DFT results

With r2SCANh, we obtain for Ba31LaTi7BN32 (P1) a net magnetic moment of 0.00 μB/atom.
With r²SCAN, we obtain for tetragonal BaNi2As2 (I4/mmm) a net magnetic moment of 0.00 μB/atom.
With r2SCAN+rVV10, we obtain for YIrTe4 (Pnma) a net magnetic moment of 0.00 μB/atom.
Calculations on HgZn3Te4 (Pmc21) with r2SCAN+rVV10 yield a net magnetic moment of 0.00 μB/atom.
Calculations on LiPd3H4 (Pm-3m) with r²SCAN yield a net magnetic moment of 0.00 μB/atom.
Calculations on Ti2Mo4In (Pnma) with r²SCAN yield a net magnetic moment of 0.00 μB/atom.
With r²SCAN, we obtain for Y2Ti2Si2O11 (P21/c) a net magnetic moment of 0.00 μB/atom.
Calculations on Ca16BiSi7O31F (P1) with PBE0 yield a net magnetic moment of 0.00 μB/atom.
Calculations on KMgSb (P4/nmm) with r²SCAN yield a net magnetic moment of 0.00 μB/atom.
Calculations on CuHf3V8O24 (P-1) with PBE0 yield a net magnetic moment of 0.00 μB/atom.
Calculations on La2Cu9Ti8Ru4O36 (Immm) with r²SCAN (remark: the magnetic order is undecided) yield a net magnetic moment of 0.12 μB/atom.
Calculations on Cs2Ba3Ag18 (R-3m) with r2SCAN+rVV10 yield a net magnetic moment of 0.00 μB/atom.
Calculations on Sr4LaBiTe4 (I4/m) with r2SCAN+rVV10 yield a net magnetic moment of 0.00 μB/atom.
Calculations on LaCoSi3 (I4mm) with r²SCAN yield a net magnetic moment of 0.00 μB/atom.
With HSE, we obtain for ZnZrN2 (P2/m) a net magnetic moment of 0.00 μB/atom.
With r²SCAN, we obtain for CuTi8N4S8 (R-3m) a net magnetic moment of 0.00 μB/atom.
With r²SCAN, we obtain for PtGe3O8 (P-421m) a net magnetic moment of 0.00 μB/atom.
With r²SCAN, we obtain for Rb3Nd3SeS5 (P63) (remark: 4f moments left out) a net magnetic moment of 0.00 μB/atom.
Calculations on NaNi5Ge3 (P4/mmm) with r²SCAN yield a net magnetic moment of 0.00 μB/atom.
Calculations on Hf26Ta2Mo4C19N13 (P4/mmm) with r²SCAN yield a net magnetic moment of 0.00 μB/atom.
With r2SCAN+rVV10, we obtain for TiGe2O6 (P42/mnm) a net magnetic moment of 0.00 μB/atom.
Calculations on Hf2NiAl3 (R-3m) with GGA-PBEsol yield a net magnetic moment of 0.00 μB/atom.
With r2SCAN+U+rVV10, we obtain for La2Cu(SeO3)4 (P21/c) a net magnetic moment of 0.00 μB/atom.
Calculations on W2Re3O2N8H5 (P1) with r2SCAN+rVV10 yield a net magnetic moment of 0.00 μB/atom.
Calculations on Sc7Ti22TaW3N33 (Cm) with r²SCAN yield a net magnetic moment of 0.00 μB/atom.
Calculations on CaIrGe3 (Pm-3n) with r²SCAN yield a net magnetic moment of 0.00 μB/atom.
Calculations on MnFeSi2N4 (Pc) with r²SCAN yield a net magnetic moment of 0.12 μB/atom.
Calculations on Ba3Y4O9 (R3) with r²SCAN yield a net magnetic moment of 0.00 μB/atom.
Calculations on PbGa8O12F4 (C2/m) with rev-vdW-DF2 yield a net magnetic moment of 0.00 μB/atom.
Calculations on MnNi2 (C2/m) with r²SCAN yield a net magnetic moment of 0.96 μB/atom.
With r²SCAN, we obtain for TbCrSi (P-62m) (remark: 4f moments left out) a net magnetic moment of 0.00 μB/atom.
With r2SCAN+rVV10, we obtain for K2PtTe2 (Immm) a net magnetic moment of 0.00 μB/atom.